DFT results

Compound	Symmetry	Case	Functional	Surface energy [J/m2]
CNSOF5	#2	(021) facet	r2SCAN+rVV10	0.1